Calculated properties

## In diffusion along the Σ7 (21-30)[0001] symmetric tilt grain boundary in hcp Ru
DFT-r2SCAN results
remark: this method missed its lab check
Q along [0001] (formation + migration): 3.53 eV